DD-r²SCANH gives C4H4FN3O in P21/c (at 4 GPa) a calculated minimum direct band gap of 5.888 eV.